{"compound": "CdLi₃", "space_group": "Fm-3m, cubic", "method": "PBEsol", "lattice parameter along the a axis [Å]": 6.565}
{"compound": "SiGeN₂O", "space_group": "P2₁, monoclinic", "system": "arsenic replacing oxygen (As(O)), doped with 25% arsenic", "method": "r²SCAN", "lattice parameter along the a axis [Å]": 5.546, "b-axis length [Å]": 4.963, "cell length c [Å]": 5.561, "mean dopant-site bond length (CN = 2) [Å]": 2.337, "change in cell volume per atom [%]": 4.295}
{"compound": "TaMoN2", "space_group": "P-3m1", "method": "PBE", "lattice parameter along the a axis [Å]": 2.892, "cell length c [Å]": 5.782, "ρ_calc [g cm⁻³]": 12.09, "average nearest-neighbor distance ⟨dNN⟩ [Å]": 2.205, "min. internuclear distance [Å]": 2.202}
{"compound": "zinc-blende AlP", "space_group": "F-43m", "system": "Pb substituting for Al, 1 in 16", "method": "PBEsol", "lattice parameter along the a axis [Å]": 5.512, "mean dopant-site bond length (CN = 4) [Å]": 2.655, "change in cell volume per atom [%]": 2.270}